First-principles data

trigonal Pb₃HgS₂Te₂ [P3m1], constrained to the Cd₃HgS₂Te₂ lattice by r2SCAN (remark: without LO-TO splitting) => highest phonon wavenumber at q = 0 (without LO–TO splitting) 258 cm^-1
orthorhombic PdIn₃ [Cmcm] by PBEsol (remark: without LO-TO splitting) => highest phonon wavenumber at q = 0 (without LO–TO splitting) 209 cm^-1